{"formula": "OsNb2B2", "sg": "P4/mnc", "case": "(110) surface plane", "xc": "r²SCAN", "surface energy γ [J m⁻²]": 3.14}
{"formula": "Tl3AsSe3", "sg": "R3m", "case": "(31-42) surface", "xc": "r²SCAN+rVV10", "surface energy γ [J m⁻²]": 0.34}
{"formula": "RhPt6Ge", "sg": "Cmcm", "case": "(151) surface", "xc": "r²SCAN", "surface energy γ [J m⁻²]": 1.63}
{"formula": "NaSiSe2", "sg": "P-1", "case": "(011) surface", "xc": "r²SCAN+rVV10", "surface energy γ [J m⁻²]": 0.34}
{"formula": "PaNiLaBaO6", "sg": "Pc", "case": "(011) surface plane", "xc": "r²SCAN+U", "surface energy γ [J m⁻²]": 0.95}
{"formula": "CsB2C4N", "sg": "Amm2", "case": "(100) surface", "xc": "r²SCAN", "surface energy γ [J m⁻²]": 0.26}
{"formula": "TiRb2F6", "sg": "P-3m1", "case": "(10-12) surface plane", "xc": "r²SCAN+U+rVV10", "surface energy γ [J m⁻²]": 0.31}
{"formula": "NbWO4", "sg": "Pbcn", "case": "(010) surface", "xc": "r²SCAN", "surface energy γ [J m⁻²]": 1.74}
{"formula": "Co16MoNb15Ge12Si4", "sg": "I-43m", "case": "(310) surface plane, non-spin-polarized", "xc": "r²SCAN", "surface energy γ [J m⁻²]": 2.79}
{"formula": "Nb4C3Bi2", "sg": "P-3m1", "case": "(0001) surface plane", "xc": "r²SCAN", "surface energy γ [J m⁻²]": 0.06}
{"formula": "Ti4N5", "sg": "I4/m", "case": "(100) surface plane", "xc": "GGA-PBEsol", "surface energy γ [J m⁻²]": 1.54}
{"formula": "PtRuLaSi2", "sg": "P4/nmm", "case": "(103) surface plane", "xc": "r²SCAN", "surface energy γ [J m⁻²]": 1.52}
{"formula": "TaZr3Hf2C3N3", "sg": "P2/m", "case": "(001) surface plane", "xc": "GGA-PBEsol", "surface energy γ [J m⁻²]": 1.69}
{"formula": "CdOsHf2", "sg": "P4/nmm", "case": "(001) surface plane", "xc": "r²SCAN", "surface energy γ [J m⁻²]": 0.81}
{"formula": "Rh2Ni2As5", "sg": "P-6m2", "case": "(10-10) surface plane, non-spin-polarized", "xc": "r²SCAN", "surface energy γ [J m⁻²]": 0.89}
{"formula": "WKO3", "sg": "P6_3/mmc", "case": "(10-10) surface plane", "xc": "r²SCAN", "surface energy γ [J m⁻²]": 0.63}
{"formula": "Ta3TiSi2", "sg": "P2_1/m", "case": "(10-2) surface plane", "xc": "r²SCAN", "surface energy γ [J m⁻²]": 2.70}
{"formula": "wurtz-kesterite ZnAg2SiS4", "case": "(011) surface plane", "xc": "r²SCAN", "surface energy γ [J m⁻²]": 0.33}
{"formula": "BiIrSe", "sg": "P213", "case": "(110) surface", "xc": "r²SCAN", "surface energy γ [J m⁻²]": 1.16}
{"formula": "Zn3BeCa2P4", "sg": "P2_1/m", "case": "(101) surface plane", "xc": "r²SCAN", "surface energy γ [J m⁻²]": 0.74}
{"formula": "TaBi3O7", "sg": "C222_1", "case": "(010) surface plane", "xc": "r²SCAN", "surface energy γ [J m⁻²]": 0.51}
{"formula": "Ta2GeC", "sg": "P6_3/mmc", "case": "(20-23) surface plane", "xc": "r²SCAN", "surface energy γ [J m⁻²]": 2.27}
{"formula": "Ir3Ru2B3", "sg": "Amm2", "case": "(015) surface plane", "xc": "r²SCAN", "surface energy γ [J m⁻²]": 2.35}
{"formula": "Y5Ge4Se14", "sg": "P1", "case": "(100) surface plane", "xc": "r²SCAN+rVV10", "surface energy γ [J m⁻²]": 0.62}
{"formula": "Ta3GaAg3KO12", "sg": "P2_1/m", "case": "(010) surface plane", "xc": "r²SCAN", "surface energy γ [J m⁻²]": 0.86}
{"formula": "hexagonal Fe3Ge", "case": "(0001) surface plane", "xc": "r²SCAN", "surface energy γ [J m⁻²]": 1.64}
{"formula": "TlAsS3", "sg": "Immm", "case": "(101) surface plane", "xc": "r²SCAN+rVV10", "surface energy γ [J m⁻²]": 0.23}
{"formula": "AlCaSr2O4F", "sg": "Ima2", "case": "(211) surface plane", "xc": "r²SCAN", "surface energy γ [J m⁻²]": 1.13}
{"formula": "BaCH4", "sg": "Pnma", "case": "(100) surface", "xc": "r²SCAN", "surface energy γ [J m⁻²]": 0.08}
{"formula": "VPtKO4", "sg": "C2/m", "case": "(001) surface plane", "xc": "r²SCAN+rVV10", "remark": "may be polar", "surface energy γ [J m⁻²]": 0.89}
{"formula": "Zn15Sn(CN2)16", "sg": "C2", "case": "(10-1) surface", "xc": "r²SCAN", "surface energy γ [J m⁻²]": 1.43}
{"formula": "Pt3Mg", "sg": "I4/mmm", "case": "(114) surface plane", "xc": "r²SCAN+rVV10", "surface energy γ [J m⁻²]": 1.89}